DFT results

| Crystal | System | Method | Remark | Result |
|---|---|---|---|---|
| gas-phase reaction Ta(GeH3)Cl4 → TaCl4 + GeH3 | - | ωB97M-V//PBE0-D3(BJ) | not checked against measurements | DH_298 (bond dissociation enthalpy) 160.0 kJ/mol; Gibbs free energy of reaction at 298 K and 1 bar 115 kJ/mol; Gibbs free energy of reaction at 500 K and 1 bar 84 kJ/mol; Gibbs free energy of reaction at 700 K and 1 bar 54 kJ/mol |
| gas-phase reaction Co(CO)2(NO)(py) → Co(CO)2(NO) + pyridine | py: pyridine | r2SCAN-D4//PBE0-D3(BJ) | this method missed its lab check; the program warned about an electronic state | DH_298 (bond dissociation enthalpy) 129.2 kJ/mol |
| gas-phase reaction TeMe(OtBu) → TeMe + OtBu | - | PBE0-D3(BJ) | not checked against measurements; spin-orbit coupling is treated only roughly | DH_298 (bond dissociation enthalpy) 205.1 kJ/mol; reaction entropy at 298 K and 1 bar 166 J/(mol K) |
| gas-phase reaction Zr(NCO)(OMe)3 → Zr(OMe)3 + NCO | - | ωB97M-V//PBE0-D3(BJ) | not checked against measurements | DH_298 (bond dissociation enthalpy) 505.4 kJ/mol; Gibbs free energy of reaction at 298 K and 1 bar 452 kJ/mol; Gibbs free energy of reaction at 500 K and 1 bar 413 kJ/mol; Gibbs free energy of reaction at 700 K and 1 bar 374 kJ/mol |
| the gas-phase reaction IrCp(cod) → Ir(cod) + Cp | cod: 1,5-cyclooctadiene | ωB97M-V//PBE0-D3(BJ) | not checked against measurements | DH_298 (bond dissociation enthalpy) 482.2 kJ/mol; Gibbs free energy of reaction at 298 K and 1 bar 419 kJ/mol; Gibbs free energy of reaction at 500 K and 1 bar 376 kJ/mol; Gibbs free energy of reaction at 700 K and 1 bar 333 kJ/mol |
| gas-phase reaction PH2(tBu) → PH2 + tBu | - | PBE0-D3(BJ) | - | DH_298 (bond dissociation enthalpy) 259.8 kJ/mol; reaction entropy at 298 K and 1 bar 184 J/(mol K) |
| gas-phase reaction GaH2(NH2) → GaH(NH2) + H | - | r2SCAN-D4//PBE0-D3(BJ) | not checked against measurements | DH_298 (bond dissociation enthalpy) 333.1 kJ/mol |
| gas-phase reaction NbCl4(NHtBu) → NbCl4 + NHtBu | - | ωB97M(2)//PBE0-D3(BJ) | not checked against measurements | DH_298 (bond dissociation enthalpy) 269.5 kJ/mol |